Simulation summary

We ran DFT (r2SCAN) on Ti₂BiAs (P6₃/mmc, hexagonal) and found that its atomic volume is 19.9 Å^3/atom.

When K3AgHgSb2 (Pc) is calculated with DFT (r2SCAN), the E_form is -0.44 eV atom⁻¹.